Calculated properties

| formula | symmetry | method | result | experiment |
|---|---|---|---|---|
| FeAl(BO3)2 | R-3 | r2SCAN+U | Fe-site V_zz -2.92 ×10²¹ V/m²; asymmetry parameter of the electric field gradient at Fe 0.00; Al-site V_zz -0.42 ×10²¹ V/m²; asymmetry parameter of the electric field gradient at Al 0.00; magnitude of the Al quadrupole coupling constant 1.48 MHz; max. NQR freq. (Al) 0.445 MHz | - |
| monoclinic Pd2OF3 | Pm, No. 6 | DFT (r2SCAN) | mean Bader atomic volume of palladium 13.6 Å^3; mean Bader atomic volume of oxygen 12.2 Å^3; mean Bader atomic volume of fluorine 12.6 Å^3 | - |
| tetragonal Sc-Hf-Au compound ScHfAu2 | P4/mmm, No. 123 | DFT (r2SCAN) | DOS at E_F 0.86 per eV per atom | - |
| tetragonal Ba-Rh-Ir-Sn compound Ba2Rh3IrSn4 | P-4m2, No. 115 | DFT (r2SCAN) | DOS at E_F 0.60 per eV per atom | - |
| monoclinic magnesium gallium germanide (Mg8Ga2Ge) | C2/m, No. 12 | DFT (r2SCAN) | C46 2.6 GPa | - |
| orthorhombic La-Pt-Al compound LaPt2Al | Pnma, No. 62 | DFT (r2SCAN) | mean atoms-in-molecules (AIM) charge on La 1.69 e; mean atoms-in-molecules (AIM) charge on Pt -1.83 e; mean atoms-in-molecules (AIM) charge on Al 1.98 e | - |
| tetragonal Ba-Y-Pd-Sn compound Ba2YPd4Sn3 | P-4m2, No. 115 | DFT (r2SCAN) | crystal density 7.56 g/cm³ | - |
| LaPtCuGa5 | Imm2 | DFT (r2SCAN) | reflectance at 450 nm 61 %; reflectance at 550 nm 61 %; reflectance at 633 nm 61 %; reflectance at 650 nm 61 % | - |
| tetragonal potassium platinum chloride (K2PtCl4) | P4/mmm, No. 123 | r2SCAN+rVV10 shifted to the HSE06 gap | zero-frequency electronic refractive index 1.74; ion-clamped dielectric constant 3.03; 589 nm refractive index 1.77; zero-frequency electronic birefringence Δn(0) 0.152; Δn at 589 nm 0.165; Abbe number V_d 34 | refractive index 1.69 (at 589 nm, in the basal plane) |
| monoclinic rubidium strontium neptunium oxide (Rb2SrNpO4) | P2/m, No. 10 | DFT (r2SCAN) | effective density of states in the valence band at 300 K 3.5e+20 per cm³; separation of the two highest valence bands in the VBM spin channel 0.20 eV; energy distance to the opposite-spin VBM 2.26 eV | - |
| titanite-type NaTiO(PO4) | - | DFT (r2SCAN) | magnitude of the Ti quadrupole coupling constant 65.7 MHz; max. NQR freq. (Ti) 14.0 MHz; P-site V_zz -0.58 ×10²¹ V/m²; asymmetry parameter of the electric field gradient at P 0.58 | - |
| monoclinic ZnVP2O7 | P2_1/c, No. 14 | r2SCAN+U shifted to the HSE06 gap | zero-frequency electronic refractive index 1.71; ion-clamped dielectric constant 2.92; 589 nm refractive index 1.73; zero-frequency electronic birefringence Δn(0) 0.034; Δn at 589 nm 0.036; Abbe number V_d 61 | - |
| orthorhombic NaCuTiSeS2 | Cmcm, No. 63 | DFT (r2SCAN) | Na-site V_zz 0.29 ×10²¹ V/m²; asymmetry parameter of the electric field gradient at Na 0.59; magnitude of the Na quadrupole coupling constant 0.727 MHz; max. NQR freq. (Na) 0.384 MHz; Cu-site V_zz 1.26 ×10²¹ V/m²; asymmetry parameter of the electric field gradient at Cu 0.95 | - |
| tetragonal scandium iridium gallium boride (Sc2Ir5GaB2) | P4/mbm, No. 127 | DFT (r2SCAN) | unscreened Drude plasma energy 1.84 eV; minimum Drude plasma frequency over polarization directions 0.78 eV; energy of the lowest-lying plasmon 22.57 eV; percentage of solar radiation absorbed by an opaque slab 50 %; VLT (10 nm film) 21 %; energy width ΔE of the hyperbolic window 0.54 eV | - |
| rhombohedral rubidium potassium rhodium fluoride (RbK2Rh3F12) | R-3m, No. 166 | DFT (r2SCAN) | E_form -2.25 eV atom⁻¹ | - |
| monoclinic magnesium arsenide (MgAs2) | P2_1/c, No. 14 | r2SCAN+rVV10 | C44 10.8 GPa; C55 21.5 GPa; C66 22.5 GPa; C15 -1.0 GPa; C25 4.1 GPa; C35 -0.2 GPa | - |